Computed values

Formula  Functional  EA [eV]
C-polar 3C-SiC(111) surface with CCH, CN and H coverages of 1/3 ML each at a strain of +2.6%  Ours   (r2SCAN)  5.61
H/Br-terminated Si(111) (H:Br = 2:1, ε = −1%)  HSE06  4.41
Si(111) surface with 2/3 ML H and 1/3 ML SiH<sub>3</sub>  Ours   (r2SCAN)  4.03
CH<sub>3</sub>/H/SH-terminated Si(111) (1:1:1) at a strain of +1%  HSE06  3.86
F/NH<sub>2</sub>/OLi-terminated diamond (111) (1:1:1 ratio)  VASP (HSE06)  -2.94